Simulation summary

Calculations on Y2PdPt in Pmc21 with DFT-r2SCAN yield a colour CIELAB (L*) of 73, a colour CIELAB (a*) of 4, a colour CIELAB (b*) of -1 and a colour CIELAB (C*) of 4.
With DFT-r2SCAN, we obtain for Ge4InRh2Y4 in #12 an interband ε2 (3 eV) of 15 and an interband ε2 (5 eV) of 8.5.
With DFT-r2SCAN, we obtain for CuGa2Pd6 in #136 a reflectance (450 nm) of 56 %, a reflectance (550 nm) of 61 %, a reflectance (633 nm) of 62 % and a reflectance (650 nm) of 62 %.
With DFT-r2SCAN, we obtain for Cu2NiSe4Sn in #5 a formation energy of -0.3 eV/atom.
With r²SCAN+rVV10, we obtain for Ba3KNpS6 in #167 a volume of 29 Å³/atom.
Calculations on C22H22CoN4O6 in #2 with r²SCAN+rVV10 yield a bulk over shear modulus of 2.58, a longitudinal sound speed of 3.96 km/s, a transverse sound speed of 2.00 km/s, a mean sound speed of 2.24 km/s, a Debye temperature of 312 K and a minimum lattice thermal conductivity of 0.97 W/(m K).
Calculations on HfRh3B in Pm-3m with DFT-r2SCAN yield a bulk modulus of 243 GPa.
With DFT-r2SCAN, we obtain for Li4O6OsY in #5 a mean Bader charge (Li) of 0.90 e, a mean Bader charge (Y) of 2.18 e, a mean Bader charge (Os) of 2.21 e and a mean Bader charge (O) of -1.33 e.
With DFT-r2SCAN, we obtain for CrLa6O12 in #148 an elastic constant (C11) of 196 GPa, an elastic constant (C12) of 107 GPa, an elastic constant (C13) of 87.2 GPa, an elastic constant (C33) of 196 GPa, an elastic constant (C44) of 50.7 GPa and an elastic constant (C14) of -0.5 GPa.
Calculations on C24H34CoN2O10 in P-1 with r²SCAN+rVV10 yield an electron density of states mass of 8.4 m_e, an effective density of conduction states at 300 K of 6.1e+20 per cm³, a distance to the next conduction band of its spin of 0.71 eV, a distance to the conduction bottom of the other spin of 0.74 eV, a hole density of states mass of 17 m_e and an effective density of valence states at 300 K of 1.8e+21 per cm³.
Calculations on Ba2Cl7Er in #14 with r²SCAN+rVV10 yield a formation energy of -2.9 eV/atom.
Calculations on Y2WIr3 in P63/mmc with DFT-r2SCAN (remark: metallic, and in good metals electrons carry most of the heat) yield a bulk over shear modulus of 2.49, a longitudinal sound speed of 4.69 km/s, a transverse sound speed of 2.40 km/s, a mean sound speed of 2.69 km/s, a Debye temperature of 304 K and a minimum lattice thermal conductivity of 0.76 W/(m K).
With DFT-r2SCAN, we obtain for Ni4Be3Si in R-3m a colour CIELAB (L*) of 78, a colour CIELAB (a*) of 0.00, a colour CIELAB (b*) of 8 and a colour CIELAB (C*) of 8.
Calculations on Ba6MgAl2 in Immm with DFT-r2SCAN yield a mean Bader basin volume (Ba) of 41.6 Å³, a mean Bader basin volume (Mg) of 70.5 Å³ and a mean Bader basin volume (Al) of 47.7 Å³.
Calculations on Al3C3Hf4Ti2 in #15 with DFT-r2SCAN yield a field gradient Vzz (Ti) of 2.25 ×10²¹ V/m², a field gradient's asymmetry (Ti) of 0.13, a quadrupole coupling size (Ti) of 13.4 MHz and a highest NQR line (Ti) of 2.87 MHz.
Calculations on ZrTi2ZnN in P4/mmm with DFT-r2SCAN yield a field gradient Vzz (Zr) of -11.0 ×10²¹ V/m², a field gradient's asymmetry (Zr) of 0.00, a quadrupole coupling size (Zr) of 46.9 MHz, a highest NQR line (Zr) of 14.1 MHz, a field gradient Vzz (Ti) of -9.50 ×10²¹ V/m² and a field gradient's asymmetry (Ti) of 0.21.
Calculations on BrHOPb in #62 with DFT-r2SCAN yield a field gradient Vzz (Pb) of 15.0 ×10²¹ V/m², a field gradient's asymmetry (Pb) of 0.83, a field gradient Vzz (O) of 10.4 ×10²¹ V/m², a field gradient's asymmetry (O) of 0.05, a quadrupole coupling size (O) of 6.46 MHz and a highest NQR line (O) of 1.94 MHz.
Calculations on Ba2CuSn2Zn in #187 with DFT-r2SCAN yield a formation energy of -0.5 eV/atom.
Calculations on O7Sc2V2 in #227 with r²SCAN+U yield a Curie temperature of 52 K, a mean field temperature of 76 K, a Curie Weiss temperature of 76 K, a magnon bandwidth of 52 meV, a spin wave stiffness of 86 meV Å² and an exchange stiffness of 0.60 pJ/m.
Calculations on CdCl2Cu2O8Te3 in #13 with r²SCAN+rVV10 yield an electron mass (at 6° from [101]) of 8.9 m_e, an electron mass (at 2° from [10−1]) of 15 m_e and an electron mass (along b) of 45 m_e.
With DFT-r2SCAN, we obtain for N3Sc2Ta in #62 an absorption of a small sphere in water (400 to 700 nm) of 48 μm²/μm³ and an absorption of a small sphere in water (700 to 1350 nm) of 2.7 μm²/μm³.
With r²SCAN+rVV10, we obtain for GeMn2Se4 in #121 an electron density of states mass of 0.89 m_e, an effective density of conduction states at 300 K of 2.1e+19 per cm³, a distance to the next conduction band of its spin of 1.06 eV, a hole mass of 3.2 m_e, a hole density of states mass of 7.3 m_e and an effective density of valence states at 300 K of 4.9e+20 per cm³.
With r²SCAN + spin-orbit coupling, we obtain for AgK3Se2 in #167 a valence spin splitting of 0.00 meV, a valence spin splitting coefficient α of 0.00 eV Å, a conduction spin splitting of 0.00 meV and a conduction spin splitting coefficient α of 0.00 eV Å.
Calculations on AgAl2Cu2Zn2 in #12 with DFT-r2SCAN yield a width of hyperbolic range of 0.00 eV and a mean interband ε2 from 800 to 2500 nm of 42.
Calculations on Be2Cs2MgS4 in #12 with DFT-HSE06 yield a computed least direct gap of 3.81 eV and a computed band gap with spin-orbit coupling of 3.80 eV.
Calculations on AgAu6Pd in #123 with DFT-r2SCAN yield an electrons per atom (filled shells, Pd 4d) of 9.5, a band centre from the Fermi level (filled shells, Pd 4d) of -2.11 eV, an electrons per atom (filled shells, Ag 4d) of 9.9, a band centre from the Fermi level (filled shells, Ag 4d) of -4.53 eV, an electrons per atom (filled shells, Au 5d) of 9.8 and a band centre from the Fermi level (filled shells, Au 5d) of -4.17 eV.
Calculations on Ca2LiO6Pu in #14 with r²SCAN shifted to the HSE06 gap yield a refractive index at 589 nm (at 4° from c) of 2.21, a refractive index at 589 nm (along b) of 2.22 and a refractive index at 589 nm (nearly perpendicular to the bc plane) of 2.24.
With DFT-r2SCAN, we obtain for NZnZr2 in #166 a colour CIELAB (L*) of 80, a colour CIELAB (a*) of -4, a colour CIELAB (b*) of 10 and a colour CIELAB (C*) of 10.
With r²SCAN+U shifted to the HSE06 gap, we obtain for MnSn2F6 in C2/c a refractive index at long wavelengths of 1.67, an electronic permittivity of 2.78, a refractive index at 589 nm of 1.70, a birefringence at long wavelengths of 0.031, a birefringence at 589 nm of 0.040 and a Abbe number of 26.
Calculations on CuInPdPt in #216 with DFT-r2SCAN yield an electrons per atom (filled shells, In 5s) of 1.1, a band centre from the Fermi level (filled shells, In 5s) of -6.76 eV, an electrons per atom (filled shells, In 5p) of 2.2 and a band centre from the Fermi level (filled shells, In 5p) of -4.10 eV.
Calculations on BaO8P2Rh in #12 with DFT-r2SCAN yield a mean Bader charge (Ba) of 1.72 e, a mean Bader charge (Rh) of 1.79 e, a mean Bader charge (P) of 3.86 e and a mean Bader charge (O) of -1.40 e.
Calculations on LaRbSe4Si in #4 with r²SCAN + spin-orbit coupling yield a valence spin splitting of 8 meV, a valence spin splitting coefficient α of 0.11 eV Å and a conduction spin splitting of 3 meV.